Simulation summary

With r2SCAN+rVV10, we obtain for CsRbKTe3 [Amm2] a volume of 46.9 Å³/atom. Calculations on BaLaMnO4 [P4/mmm] with r2SCAN meta-GGA yield a volume of 14.6 Å³/atom. Calculations on Mn4VO5 [Immm] with r2SCAN+U yield a volume of 10.8 Å³/atom. Calculations on LiVO3 [C2/m] (spin polarization neglected) with r2SCAN+U yield a volume of 11.6 Å³/atom. Calculations on RbPdCrF6 [F-43m] with HSE06 hybrid DFT yield a volume of 15.4 Å³/atom. With r2SCAN+rVV10, we obtain for In2ThBr6 [C2/c] a volume of 31.6 Å³/atom. Calculations on La2PtH4O2 [Fmmm] with r2SCAN meta-GGA yield a volume of 13.0 Å³/atom. With r2SCAN meta-GGA, we obtain for NaNi3B2 [P6222] a volume of 10.1 Å³/atom.